At the RPBE//rev-vdW-DF2 level, loss of one Br atom from adsorbed TaBr2 to the surface, forming TaBr* and Br*, on Si-terminated TaSi2(10-12) shows a barrier height from the adsorbed reactant to the transition state of 0.20 eV.
At the optB88-vdW//rev-vdW-DF2 level, the dissociation of adsorbed BH2Cl into adsorbed BH2 and Cl on Co(0001) (remark: the same calculation in rev-vdW-DF2 missed its lab check) shows a barrier height from the adsorbed reactant to the transition state of 0.23 eV and an ETS − E(gas-phase reactant) of -1.64 eV.
At the RPBE//rev-vdW-DF2 level, the reaction CH2CHCC* → CHCHCC* + H* on Mo(110) shows a barrier height from the adsorbed reactant to the transition state of 0.57 eV.
At the r²SCAN+rVV10//rev-vdW-DF2 level, the dissociation of adsorbed CHNH into adsorbed CNH and H on W(110) (remark: the same calculation in rev-vdW-DF2 missed its lab check) shows a barrier height from the adsorbed reactant to the transition state of 1.28 eV.
At the optB88-vdW//rev-vdW-DF2 level, the surface dissociation step CH3CH(CH3)NCHCNCH(CH3)CH3* + * → CH3CH(CH3)NCCHNC(CH3)CH3* + H* on Co/Si-terminated CoSi(100) (remark: the same calculation in rev-vdW-DF2 missed its lab check) shows a barrier height from the adsorbed reactant to the transition state of 0.94 eV.
According to RPBE//rev-vdW-DF2, the dissociation step *Si2 → 2 *Si on the (110) facet of CoAl terminated by both Al and Co has a barrier height from the adsorbed reactant to the transition state of 0.48 eV.
According to rev-vdW-DF2, the reaction Al(CH3)2ClF* → Al(CH3)ClF* + CH3* on Al/Rh-terminated RhAl(110) (remark: this method missed its lab check; an earlier saddle may be higher) has a barrier height from the adsorbed reactant to the transition state of 0.17 eV.
According to RPBE//rev-vdW-DF2, loss of one F atom from adsorbed SiCl3F to the surface, forming SiCl3* and F*, on Si-terminated Mo3Si(110) (remark: DFT didn't follow the whole path; the reactant is unbound in this method, so this means little) has a barrier height from the adsorbed reactant to the transition state of 0.69 eV.